| crystal | symmetry | case | functional | remark | result |
|---|---|---|---|---|---|
| Cd2HgZnS4 | Pmm2 | neutral Cd vacancy, 32-atom cell, from the pure elements | DFT-LDA | doubtful: it includes the strain energy of another functional's geometry | E_f 3.8 eV |
| C14 Os2Yb | - | substitutional Ta impurity at the Yb site, 1 of 12 replaced | PET-OMat-S (machine-learned potential) | - | substitution energy E_sub 1.1 eV |
| W7Mo | Im-3m | neutral W vacancy (next to 8 W), 32-atom cell, W-rich | SG4 | doubtful: it includes the strain energy of another functional's geometry | E_f 3.8 eV |
| hexagonal Mg2RhSi | P6_3/mmc | (10-10) facet, film 3.6 angstroms in thickness | HISS | - | electron work function 2.8 eV |
| LaGa6Al | P4/mmm | neutral Al vacancy, 32-atom cell | HSE06 hybrid DFT | - | N(E) within ~0.4 eV of EF 0.302 states/eV per atom |
| rhombohedral SbSe3Si | R-3 | - | rev-vdW-DF2 | - | Hill shear modulus 14.75 GPa; Hill-averaged Young's modulus 37.69 GPa; elastic stiffness coefficient c11 75.58 GPa; elastic stiffness coefficient c12 27.86 GPa; elastic stiffness coefficient c13 13.09 GPa; elastic stiffness coefficient c33 29.14 GPa |
| hexagonal Cu3Ga3Pd | P6_3/m | (0001) facet, film 6.3 angstroms in thickness | DFT (PBEsol) | - | N(E) within ~0.2 eV of EF 0.471 states/eV per atom |
| tetragonal manganese gallate | I-4 | neutral Ga vacancy (site 1 of 2), 35-atom supercell, elemental reference states | r2SCAN meta-GGA | - | E_f 5.9 eV |